crystal & symmetry & theory & result \\
\hline
CoFe(PO₄)F & Cc & r2SCAN+U & average Co Bader charge 1.51 e; average Fe Bader charge 1.55 e; average P Bader charge 3.89 e; average O Bader charge -1.53 e; average F Bader charge -0.80 e \\
La₃Cu₂Zn₂Si₄ & Immm & r²SCAN & average La Bader charge 1.49 e; average Cu Bader charge -0.60 e; average Zn Bader charge 0.01 e; average Si Bader charge -0.83 e \\
Tl3Ce2BiS6 & C2/m & r2SCAN+rVV10 & average Tl Bader charge 0.60 e; average Ce Bader charge 1.86 e; average Bi Bader charge 1.36 e; average S Bader charge -1.15 e \\
U₂Am₃O₁₀ & C2/m & r2SCAN+U & average U Bader charge 2.86 e; average Am Bader charge 2.21 e; average O Bader charge -1.24 e \\